DFT results

## C8H20N2NiO6 [P21/c]
r2SCAN+rVV10 shifted to the HSE06 gap results
589 nm refractive index along an indicatrix axis inclined at 6° to a: 1.55
b-axis refractive index at 589 nm: 1.56
refractive index n for 589 nm light polarised almost normal to the a–b plane: 1.58

## F7Gd2Na [R-3m]
r2SCAN shifted to the HSE06 gap results
long-wavelength refractive index: 1.46
electronic contribution to the dielectric constant: 2.14
real refractive index (589 nm): 1.47
birefringence in the long-wavelength limit: 0.029
589 nm birefringence: 0.030
Abbe's number: 110

## IrLa3O7 [Cmcm]
r2SCAN results
m_e* along c: 1.6 mₑ
conduction-band effective mass along a: 8.4 mₑ
electron effective mass m_e* along the b direction: 19 mₑ

## VBrCl2 [P-1]
r2SCAN+U+rVV10 results
avg. Bader vol. (V): 9.4 Å³
avg. Bader vol. (Br): 33.8 Å³
avg. Bader vol. (Cl): 29.2 Å³